At the r2SCAN ΔSCF on r2SCAN+rVV10 geometries level, a surface Ru atom (bonded to 9 Ru, and to Cl and W of the adsorbate; 0.1 Å above the adsorbate-free surface's top heavy atom) beside reacted WOCl4 (split into Cl3OW (on Ru) and Cl (on Ru)) on Ru(0001) (clean surface) (θ = 0.99 nm⁻²) (remark: its lab check passed, but had no case like this; other products may be lower) shows a core-level Ru 3d5/2 binding energy (from the Fermi level, calibrated to one measured line) of 279.77 eV, a core-level Ru 3d5/2 binding-energy shift (relative to the substrate's own line) of -0.23 eV, an initial-state part of the Ru 3d5/2 shift (relative to the substrate's own line) of -0.18 eV and a final-state (screening) part of the Ru 3d5/2 shift (relative to the substrate's own line) of -0.05 eV.